Calculated properties

hydroxylated α-Al2O3(0001), with 15.3 bridging OH per nm², F atom (in F5Mo; bonded to Mo) of the adsorbed product of the step O-H* + MoF6 → O-MoF5* + HF, coverage 0.73 per nm² by r2SCAN on r2SCAN+rVV10 geometries (remark: the product may have lower forms) → ground-state QTAIM charge of F -0.60 e